Simulation summary

Within PET-MAD-S 1.6+D3(BJ) (machine-learned potential), InGa4BAs6 (space group No. 156) is found to have a ΔEf of -0.25 eV per atom.